DFT results

Ag₂TeI₄ in I4/m by MACE-MPA-0 (machine-learned potential) -> elastic stiffness c44 4.43 GPa, isotropic Poisson ratio (VRH) 0.143, speed of sound (longitudinal, polycrystalline) 1.494 km/s, vt (polycrystal) 0.964 km/s, Debye temperature from elastic constants 91.85 K
LiHfIrSi in F4̄3m by LDA -> electron band mass 0.47 m₀